Computed values

When a neutral K vacancy in KCrO2 (C2/m) (32-atom cell) is calculated with r²SCAN (remark: doubtful), the net spin magnetic moment per cell is 0.040 μB and the maximum spin magnetic moment on a single atom is 2.353 μB.